DFT results

Task: estimate the r2SCAN meta-GGA result for the (110) surface of SrSnGeO5 in C2/c (ending in O over Sr).
Answer: filled surface states above valence top 1.30 eV and tensile surface stress averaged over directions 2.2 N/m

Q: What does r2SCAN meta-GGA give for a neutral Sr vacancy in SrGeTeO6 in P312 (Sr-rich)?
A: The unrelaxed formation energy is 13.26 eV and the change of net moment is 2 μB.